compound, system, theory, result
gaseous Ta(NtBu)(NEt2)2⁺, "singlet, rearranged, cation of: (tert-butylimido)bis(diethylamido)tantalum", ωB97X-D3(BJ), E_ZPE 11.102 eV
gaseous SiMe3(nBu), name: butyltrimethylsilane, ωB97X-D3(BJ), E_ZPE 6.387 eV
gaseous W(CO)4(NCMe)⁻, "doublet, anion of: (acetonitrile)tetracarbonyltungsten", ωB97X-D3(BJ), E_ZPE 2.151 eV
gaseous [(ZnCl2)2]⁺, "doublet, cation of: zinc dichloride dimer", ωB97X-D3(BJ), E_ZPE 0.144 eV; lowest harmonic wavenumber ν̃_min 22 1/cm; max. harmonic vib. freq. 466 1/cm